DFT results

MoIr5 in C2/m, (010) surface, 5.8 Å film by r²SCAN+D3(BJ)-ATM → E$_{vac}$ − E$_F$ 5.13 eV
(001)-oriented MoSi$_2$ surface in Pnma, 12.5 Å thin film by HISS → E$_{vac}$ − E$_F$ 3.73 eV [measured: MoSi2 (I4/mmm): work function 4.5 eV]
(110)-oriented B27-TiB surface, 6.8 Å thin film by DFT-r2SCAN → E$_{vac}$ − E$_F$ 3.84 eV
(10$\bar{1}$0)-oriented NiAs-type CoS surface, 11.4 Å thin film by MS-PBEl → E$_{vac}$ − E$_F$ 5.10 eV [measured: CoS (P63/mmc): work function 4.21 eV (powder, UPS)]
(110)-oriented Zr$_5$Ru surface in P4/mmm, 4.6 Å thin film by DFT-PBEsol → E$_{vac}$ − E$_F$ 3.94 eV
SrZn$_2$Al$_2$, (100)-oriented film, thickness ≈ 8 Å, indices referred to the ordered cell, Ga substituted for the outermost Al by OFR2 → E$_{vac}$ − E$_F$ 3.57 eV
(110)-oriented Sc$_3$BC$_3$ surface in P4/mmm, 9.3 Å thin film by DFT (LDA) → E$_{vac}$ − E$_F$ 4.05 eV
ordered GaTe$_{0.5}$S$_{0.5}$, point defect Ge$_{Ga}$ (next to 1 Ga, 1 S and 2 Te) in a sheet, 1 in every 16 substituted by r²SCAN+SOC (remark: doubtful) → E$_{vac}$ − E$_F$ 3.90 eV
NbNi3 in P63/mmc, (0001) surface, 6.4 Å film by HSE03 → E$_{vac}$ − E$_F$ 4.84 eV
La$_2$Pd$_6$P, (0001)-oriented film, thickness ≈ 11 Å, indices referred to the ordered cell, Pt substituted for the outermost Pd by DFT-PBEsol → E$_{vac}$ − E$_F$ 4.49 eV
(110)-oriented ordered LaIn$_{0.5}$Ga$_{0.5}$ surface in Fm$\bar{3}$m, 8.1 Å thin film by DFT-PBEsol → E$_{vac}$ − E$_F$ 3.40 eV
(100)-oriented Sc$_2$RuZn$_4$ surface in P4/nmm, 10.0 Å thin film by HISS → E$_{vac}$ − E$_F$ 4.06 eV